First-principles data

1. WMo$_{2}$Se$_{2}$Te$_{4}$ [#156]: optB88-vdW computed E$_{g}$ 0.4 eV
2. AuLiMoO4 [I-4, No. 82]: BEEF-vdW computed E$_{g}$ 1.6 eV
3. L12 Fe$_{3}$Pt [#221], +2.4% equibiaxial strain in (110): DFT (LDA) computed E$_{g}$ 0.0 eV
4. HfAl2Mn3 [P4/mmm]: AM05 computed E$_{g}$ 0.0 eV
5. LiO8 [F222]: DFT (LDA) computed E$_{g}$ 0.0 eV
6. Mg$_{2}$Al$_{2}$Te$_{4}$Se [#164], -1% [1-100] uniaxial strain: PBEsol+D3(BJ) computed E$_{g}$ 0.7 eV
7. Ga$_{2}$TeS [#186]: HSE06+D3 computed E$_{g}$ 1.5 eV
8. K$_{2}$Be$_{2}$PAs [#187]: DFT (LDA) computed E$_{g}$ 0.8 eV